Calculated properties

According to ωB97M-V//r2SCAN+rVV10, the etch reaction CaO(s) + 2 HCl(g) + TMEDA(g) → CaCl2(TMEDA)(g) + H2O(g) (TMEDA = tetramethylethylenediamine) of bulk crystalline CaO (Fm-3m) (remark: only r2SCAN+rVV10 has a lab check's verdict) has an overall reaction energy per atom removed of -1.16 eV.
According to ωB97M-V//r2SCAN+rVV10, the reaction Al* + 3 F* + 3 CH3SH(g) → Al vacancy + Al(SCH3)3(g) + 3 HF(g) at a top Al atom (originally bonded to 5 F) on α-AlF3(01-12) (CN = 5 site) (1.92 nm² supercell) (remark: r2SCAN+rVV10 missed its lab check on which materials etch) has an overall reaction energy per atom removed of 7.76 eV.
At the rev-vdW-DF2//r2SCAN+rVV10 level, the etch reaction MgF2(s) + CH3COOH(g) → MgF(CH3COO)(g) + HF(g) of bulk MgF2 (P42/mnm) (remark: only r2SCAN+rVV10 has a lab check's verdict) shows an overall reaction energy per atom removed of 3.41 eV.
According to rev-vdW-DF2//r2SCAN+rVV10, the etch reaction ZnF2(s) + THF(g) → ZnF2(THF)(g) of bulk ZnF2 (P42/mnm) (remark: only r2SCAN+rVV10 has a lab check's verdict) has an overall reaction energy per atom removed of 1.44 eV.
According to rev-vdW-DF2//r2SCAN+rVV10, the reaction Zr* + 4 F* + 2 CH3COOH(g) → Zr vacancy + ZrF2(CH3COO)2(g) + 2 HF(g) at a top Zr atom (originally bonded to 6 F) on β-phase ZrF4(100) (1.54 nm² supercell) (remark: r2SCAN+rVV10 missed its lab check on which materials etch) has an overall reaction energy per atom removed of 2.88 eV.
At the ωB97M-V//r2SCAN+rVV10 level, the reaction Hf* + 4 F* + Sn(acac)2(g) → Hf vacancy + HfF3(acac)(g) + SnF(acac)(g) at a top Hf atom (originally bonded to 6 F) on HfOF2 in the amorphous phase (1.39 nm² supercell) (remark: r2SCAN+rVV10 missed its lab check on which materials etch; one site of one small amorphous model) shows an overall reaction energy per atom removed of 2.53 eV.
According to ωB97M-V//r2SCAN+rVV10, the reaction Fe* + 3 F* + HCl(g) → Fe vacancy + FeF2Cl(g) + HF(g) at a top Fe atom (originally bonded to 5 F) on FeF3(01-12) at its fivefold site (1.33 nm² cell) (remark: r2SCAN+rVV10 missed its lab check on which materials etch) has an overall reaction energy per atom removed of 4.64 eV.
According to ωB97M-V//r2SCAN+rVV10, the etch reaction LaCl3(s) + 3 CH3OH(g) → La(OCH3)3(g) + 3 HCl(g) of bulk crystalline LaCl3 (P63/m) (remark: only r2SCAN+rVV10 has a lab check's verdict) has an overall reaction energy per atom removed of 5.62 eV.
According to ωB97M-V//r2SCAN+rVV10, the etch reaction SnF4(s) + Hacnac(g) → SnF3(acnac)(g) + HF(g) (acnac = 4-iminopent-2-en-2-olate) of bulk crystalline SnF4 (I4/mmm) (remark: only r2SCAN+rVV10 has a lab check's verdict) has an overall reaction energy per atom removed of 1.26 eV.
At the HSE06-D3(BJ)//r2SCAN+rVV10 level, the reaction Cu* + Cl* + 2 SMe2(g) → Cu vacancy + CuCl(SMe2)2(g) at a top Cu atom (originally bonded to 3 Cl) on (110) facet of CuCl (1.60 nm² supercell) (remark: not checked against measurements; the whole slab distorted, so it may not be the real surface) shows an overall reaction energy per atom removed of 0.56 eV.
At the RPBE//r2SCAN+rVV10 level, the reaction Ga* + 3 F* + 3 H(Me2amd)(g) → Ga vacancy + Ga(Me2amd)3(g) + 3 HF(g) (Me2amd = N,N'-dimethylacetamidinate) at a top Ga atom (originally bonded to 6 F) on GaF3 (01-12) facet at its site of sixfold coordination (2.01 nm² supercell) (remark: r2SCAN+rVV10 missed its lab check on which materials etch) shows an overall reaction energy per atom removed of 2.88 eV.
At the r2SCAN+rVV10 level, the etch reaction 1/2 Y2O3(s) + 3 Htfac(g) → Y(tfac)3(g) + 1.5 H2O(g) (tfac = trifluoroacetylacetonate) of bulk crystalline Y2O3 (Ia-3) shows an overall reaction energy per atom removed of -0.42 eV.
At the HSE06-D3(BJ)//r2SCAN+rVV10 level, the reaction Ni* + 2 Cl* + 2 CH3OH(g) → Ni(OCH3)2(g) + 2 HCl(g) at the added Ni atom (originally bonded to 4 Cl) on NiCl2(10-14) with one added NiCl2 unit (1.44 nm² cell) (remark: r2SCAN+rVV10 missed its lab check on which materials etch) shows an overall reaction energy per atom removed of 3.04 eV.
According to rev-vdW-DF2//r2SCAN+rVV10, the etch reaction 1/2 Ga2O3(s) + 3 iPrOH(g) → Ga(OiPr)3(g) + 1.5 H2O(g) of bulk Ga2O3 (C2/m) (remark: only r2SCAN+rVV10 has a lab check's verdict) has an overall reaction energy per atom removed of 1.51 eV.
According to r2SCAN+rVV10, the reaction Hf* + 4 F* + SiH4(g) → Hf vacancy + HfHF3(g) + SiH3F(g) at a top Hf atom (originally bonded to 6 F) on (-111) facet of HfF4 (1.78 nm² supercell) (remark: this method missed its lab check on which materials etch) has an overall reaction energy per atom removed of 3.96 eV.
According to HSE06-D3(BJ)//r2SCAN+rVV10, the etch reaction 1/2 La2O3(s) + 3 CH3COOH(g) → La(CH3COO)3(g) + 1.5 H2O(g) of bulk crystalline La2O3 (P-3m1) (remark: only r2SCAN+rVV10 has a lab check's verdict) has an overall reaction energy per atom removed of 0.29 eV.